First-principles data

With r2SCAN+U, we obtain for Fe₂TeF₄ (I4/mmm) a volume of 23.9 Å³/atom.

With r²SCAN, we obtain for Nb₄MnN₅ (Cm) a volume of 10.6 Å³/atom.

With HSE, we obtain for BePt₂I (P4/nmm) a calculated band gap of 0.00 eV.

Calculations on SrPdZrSe3 (Cmcm) with optB86b-vdW yield a density of 6.43 g/cm³ and an energy above competing phases of 33 meV/atom.

With r²SCAN, we obtain for AlGdSi (P6̄m2) a shear modulus of 64 GPa and a Young's modulus of 154 GPa.

Calculations on Sn₂MgLi₆ (P3̄m1) with r²SCAN yield a volume of 17.9 Å³/atom.

Calculations on double perovskite ReMnCa₂O₆ with r²SCAN yield a formation energy of -2.51 eV/atom.

With r²SCAN, we obtain for MgNd₂BaO₅ (Immm) (remark: 4f moments left out) a magnetic moment of 0.00 μB/atom.

With diffusion Monte Carlo on cohesion (with LDA's fixed nodes), we obtain for KBrO₃ (R3m) a cohesive energy by diffusion Monte Carlo of 2.69 eV per atom.

Calculations on Fe2NiPt (I-4m2) with r2SCAN with spin-orbit coupling in second variation yield an anisotropy constant K in r2SCAN of 1.04 MJ/m³, an anisotropy energy per magnetic atom in r2SCAN of 0.110 meV and an orbital moment of the most magnetic atom in r2SCAN of 0.055 μB.

With r²SCAN, we obtain for ScBeSrF₇ (P2₁/m) a density of 2.84 g/cm³, an energy above competing phases of 83 meV/atom and a cohesive energy of 5.55 eV/atom.

With r²SCAN, we obtain for Nb₃LiO₆ (C2/m) a formation energy of -2.70 eV/atom.